DFT results

adsorbed RhO(CH2CHCH2) on Rh(100) by rev-vdW-DF2 -> adsorbate C–H bond length 1.18 angstrom, adsorbate Rh–O bond length 1.93 angstrom
C2H6 adsorbed on Al/Cu-terminated θ-CuAl2(101) by rev-vdW-DF2 -> adsorbate C–H bond length 1.10 angstrom, d(C–C) in the adsorbate 1.53 angstrom